We ran SCAN on SnHfC2 (space group Cm) (remark: doubtful) and found that its conduction-band effective mass is 2.11 m_e.
We ran GGA-PBEsol on ScLuY2O6 (space group R3) (remark: doubtful) and found that its conduction-band effective mass is 0.53 m_e.
When a free-standing 2D crystal of rhombohedral MoS2 (3-layer slab) is calculated with non-SCC DFTB+LJ (tight binding), the conduction-band effective mass is 0.60 m_e.
When ordered GaP0.4As0.6 (space group Imm2) is calculated with r2SCAN meta-GGA, the conduction-band effective mass is 0.08 m_e.
We ran r2SCAN meta-GGA on Pb3Sn2SSe4 (space group R3m) (remark: doubtful: the gap is so narrow that the bands may be inverted) and found that its conduction-band effective mass is 0.12 m_e.
When Cd3F2Br4 (space group I4/mmm) is calculated with DFT-LDA, the conduction-band effective mass is 0.25 m_e.
We ran GGA-PBE on Zn3Cd3Se3Te2S (space group Cm) and found that its conduction-band effective mass is 0.09 m_e.
We ran GGA-PBE on TiSiO4 (space group Cmmm) and found that its conduction-band effective mass is 0.84 m_e.
When Zn5S4Te (space group I-4m2) is calculated with GGA-PBE, the conduction-band effective mass is 0.14 m_e.
When a free-standing 2D crystal of ordered GaSe0.5S0.5 (space group C2/m) (2-layer slab) is calculated with DFT-LDA, the conduction-band effective mass is 0.16 m_e.
When a free-standing 2D crystal of Pt2TiS2Se4 (space group Cm) (2-layer slab) is calculated with rev-vdW-DF2, the conduction-band effective mass is 0.93 m_e.
We ran LDA (VWN) on 2H-SnS2 (space group P-3m1) and found that its conduction-band effective mass is 0.36 m_e.
When a free-standing 2D crystal of 1T-HfS2 (space group P-3m1) (3-layer slab) is calculated with PBE+D3(BJ), the conduction-band effective mass is 0.44 m_e.
When MgZnSnGeO6 (space group R3) is calculated with GGA-PBEsol, the conduction-band effective mass is 0.26 m_e.
When MoSeTe (space group P63mc) is calculated with GLLB-SC, the conduction-band effective mass is 0.53 m_e.
When K2BiSbO6 (space group R3) is calculated with mBJ, the conduction-band effective mass is 0.83 m_e.